First-principles data

We ran r2SCAN on LiAlSnF8 (space group P-1, no. 2) and found that its shear modulus G is 16 GPa and its E is 36 GPa.
When PbCd2O4 (space group Pbam, no. 55) is calculated with r2SCAN, the shear modulus G is 43 GPa and the E is 117 GPa.
We ran r²SCAN+rVV10 on Sc3RhS6 (space group Fdd2, no. 43) and found that its shear modulus G is 38 GPa and its E is 95 GPa.
We ran r2SCAN on LiCa2Ni2 (space group R-3m) and found that its shear modulus G is 13 GPa and its E is 33 GPa.